{"formula": "a-InGaZnO4 at a low density of 4.75 g/cm³", "case": "O atom (bonded to 1 In and 2 Ga at 1.83 to 2.14 Å), defect-free quenched configuration #4", "xc": "LAK on r²SCAN geometries", "remark": "such values missed their lab check; a learned potential made the glass", "quadrupole coupling C_Q of ¹⁷O [MHz]": 4.48}